Calculated properties

an extra F atom in amorphous Ta50N32O18, in one cell, at the highest saddle of the easiest endless path, with nearby atoms Ta 1.99, Ta 2.12, N 2.28 Å away
functional: DFT-r2SCAN
remark: a learned potential made the glass
ν_imag of F, frozen host, lowest of three modes: 171 1/cm
frequency of the second-lowest of the three fluorine vibrational modes with the host held fixed: 374 1/cm
ν_max of the three F modes (host fixed): 603 1/cm